Simulation summary

V_O defect in the interface region of SiO₂ on Si(111), a-SiO₂ side, 1.0 Å from interface 2, site with 2 Si nearest neighbors by r2SCAN meta-GGA (remark: one site in one model; shallow levels aren't counted) -> stable charge across the gap of Si 0.00 e